DFT results

| Formula | System | Functional | Remark | O 1s binding energy shift in the initial-state approximation, relative to the O mean in the pristine film [eV] | Initial-state O 1s core-level binding energy shift relative to the same atom in the defect-free structure [eV] |
|---|---|---|---|---|---|
| low-density non-crystalline InGaZnO4 (mass density 4.75 g/cm³) | O atom (bonded to 2 In and 1 Ga; 2.57 Å from the defect) at an O vacancy holding one H (charge -1; as H on metal; the missing O was bonded to 2 In and 1 Ga; nearest metals Ga at 1.7 Å, In at 2.6 Å, Ga at 3.2 Å, Zn at 3.3 Å and In at 3.5 Å) | DFT-r2SCAN | not checked against measurements; a learned potential made the glass; it may ionize in a larger cell; metals trap two of the electrons, and in HSE06 such forms are almost never as stable as charge +1; without the cell's charged background, about 0.2 eV higher per unit of positive charge; with the core hole its sign may differ | -0.61 | -0.50 |